[DFT-r2SCAN] BFKO4P in Cc, temperature: 300 K: frequency below which heat is carried in 100 nm grains (50%) = 213 cm-1, frequency below which heat is carried in 100 nm grains (90%) = 562 cm-1